Compound  Symmetry  System  Method  Remark  Result  expt.
hcp Mg  P63/mmc  -  PBE  without LO-TO splitting  highest phonon wavenumber at q = 0 (without LO–TO splitting) 246 1/cm  highest zone-centre phonon = 7.23 THz (hcp, 290 K, Γ3+ mode, from force-constant fit to measured phonon data)
AlN  -  +1% uniaxial strain along [11-20]  PBE+D3(BJ)  -  electron effective mass 0.30 m_e  -
trigonal CaZn₂Sb₂  P-3m1  +2% biaxial strain in the (0001) plane, other dimensions held  SevenNet-l3i5 (machine-learned potential)  -  ΔE vs. the undeformed cell 6.105 meV per atom; average in-plane stress (tensile positive) 1.788 GPa  -
trigonal TaWN  P3m1  -  PET-OMat-S (machine-learned potential)  -  B0 266 GPa  -